Task: estimate the rev-vdW-DF2//r2SCAN+rVV10 result for the reaction In(NH2)* + F* + NH3(g) → In(NH2)2* + HF(g) at a top In atom (originally bonded to 3 O and 3 F) on fluorinated (111) surface of cubic bixbyite In2O3, 3.4 F atoms/nm² (1.78 nm² cell) (remark: not checked against measurements).
Answer: ΔE_rxn for the ligand-uptake step 0.73 eV

Q: What does rev-vdW-DF2//r2SCAN+rVV10 give for the reaction Al* + F* + SiI4(g) → AlI* + SiFI3(g) at a top Al atom (originally bonded to 6 F) on 6-coordinate surface site on α-AlF3(01-12) (1.92 nm² cell) (remark: not checked against measurements)?
A: The ΔE_rxn for the ligand-uptake step is 0.01 eV.

Task: estimate the ωB97M-V//r2SCAN+rVV10 result for the reaction Ga* + Cl* + CH3SH(g) → Ga(SCH3)* + HCl(g) at a top Ga atom (originally bonded to 3 N and 2 Cl) on (0001) surface of GaN with an Cl : top-Ga ratio of 3 : 4 (1.05 nm² cell) (remark: not checked against measurements; the polar slab has an unscreened field).
Answer: ΔE_rxn for the ligand-uptake step -0.11 eV

Q: What does ωB97M-V//r2SCAN+rVV10 give for the reaction Ga(acac)2* + F* + Sn(acac)2(g) → Ga(acac)3* + SnF(acac)(g) at a top Ga atom (originally bonded to 6 F) on sixfold-coordinated site on GaF3(01-12) (2.01 nm² cell) (remark: not checked against measurements; a state may be metastable)?
A: The ΔE_rxn for the ligand-uptake step is 0.98 eV.

Task: estimate the HSE06-D3(BJ)//r2SCAN+rVV10 result for the reaction Y(CF3COO)* + CF3COOH(g) → Y(CF3COO)2* + H* (on O) at a top Y atom (originally bonded to 5 O) on bare bixbyite Y2O3(111) surface (1.94 nm² cell) (remark: not checked against measurements; a state may be metastable).
Answer: ΔE_rxn for the ligand-uptake step -1.78 eV

Task: estimate the HSE06-D3(BJ)//r2SCAN+rVV10 result for the reaction Si* + F* + C2H6(g) → Si(C2H5)* + HF(g) at a top Si atom (originally bonded to 3 N and 1 F) on β-Si3N4(0001) with 6.0 F and 6.0 NH per nm² (1.50 nm² cell) (remark: not checked against measurements).
Answer: ΔE_rxn for the ligand-uptake step 1.56 eV

Task: estimate the rev-vdW-DF2//r2SCAN+rVV10 result for the reaction HfH2* + F* + H2(g) → HfH3* + HF(g) at a top Hf atom (originally bonded to 6 F; already out on the surface, 6.3 Å from its lattice site) on fluorinated m-HfO2(-111) with 18.3 F/nm² (in a rebuilt form of the surface, 1.31 nm² cell) (remark: not checked against measurements; includes a rearrangement of the surface; the surface has many rebuilt forms, and lower ones may exist; the surface is metastable, as it has a lower form).
Answer: ΔE_rxn for the ligand-uptake step 1.62 eV

Q: What does ωB97M-V//r2SCAN+rVV10 give for the reaction Sc* + F* + CH3COOH(g) → Sc(CH3COO)* + HF(g) at a top Sc atom (originally bonded to 5 F) on fivefold site on the (100) surface of ScF3 (1.62 nm² cell) (remark: not checked against measurements; includes a rearrangement of the surface)?
A: The ΔE_rxn for the ligand-uptake step is -0.90 eV.

Task: estimate the HSE06-D3(BJ)//r2SCAN+rVV10 result for the reaction Mn* + dmpe(g) → Mn(dmpe)* (dmpe = 1,2-bis(dimethylphosphino)ethane) at a top Mn atom (originally bonded to 5 Cl) on MnCl2 (10-14) (1.58 nm² cell) (remark: not checked against measurements).
Answer: ΔE_rxn for the ligand-uptake step -2.21 eV

Q: What does RPBE//r2SCAN+rVV10 give for the reaction Zn* + F* + HBr(g) → ZnBr* + HF(g) at the added Zn atom (originally bonded to 5 F) on ZnF2(110) plus one ZnF2 unit (1.65 nm² cell) (remark: not checked against measurements)?
A: The ΔE_rxn for the ligand-uptake step is -0.47 eV.

Task: estimate the RPBE//r2SCAN+rVV10 result for the reaction Zr(tfac)2* + F* + Htfac(g) → Zr(tfac)3* + HF(g) (tfac = trifluoroacetylacetonate) at the added Zr atom (originally bonded to 6 F) on β-ZrF4(100) carrying one extra ZrF4 formula unit (1.54 nm² cell) (remark: not checked against measurements; crowded by its periodic images).
Answer: ΔE_rxn for the ligand-uptake step 1.18 eV

Q: What does ωB97M-V//r2SCAN+rVV10 give for the reaction AlI* + F* + SiI4(g) → AlI2* + SiFI3(g) at a top Al atom (originally bonded to 3 F and 3 O) on fluorine-passivated α-Al2O3(0001) with 10.2 fluorine atoms per nm² (in a rebuilt form of the surface, 1.37 nm² cell) (remark: not checked against measurements; a state may be metastable; the surface has many rebuilt forms, and lower ones may exist)?
A: The ΔE_rxn for the ligand-uptake step is 0.05 eV.

Q: What does ωB97M-V//r2SCAN+rVV10 give for the reaction SnI* + F* + SiI4(g) → SnI2* + SiFI3(g) at a top Sn atom (originally bonded to 6 F) on SnF4 (001) (1.65 nm² cell) (remark: not checked against measurements; a state may be metastable)?
A: The ΔE_rxn for the ligand-uptake step is 0.22 eV.

Q: What does RPBE//r2SCAN+rVV10 give for the reaction Y* + CO(g) → Y(CO)* at a top Y atom (originally bonded to 8 F) on YF3 (010) (1.66 nm² cell) (remark: not checked against measurements)?
A: The ΔE_rxn for the ligand-uptake step is -0.03 eV.

Q: What does HSE06-D3(BJ)//r2SCAN+rVV10 give for the reaction Ca(OCH3)* + CH3OH(g) → Ca(OCH3)2* + H* (on O) at a top Ca atom (originally bonded to 5 O) on clean CaO(100) surface (1.37 nm² cell) (remark: not checked against measurements)?
A: The ΔE_rxn for the ligand-uptake step is -1.23 eV.

Task: estimate the ωB97M-V//r2SCAN+rVV10 result for the reaction Zr(tfac)* + F* + Htfac(g) → Zr(tfac)2* + HF(g) (tfac = trifluoroacetylacetonate) at a top Zr atom (originally bonded to 6 F) on (100) crystal plane of beta-phase ZrF4, as a surface (1.54 nm² cell) (remark: not checked against measurements; a state may be metastable; crowded by its periodic images).
Answer: ΔE_rxn for the ligand-uptake step -0.25 eV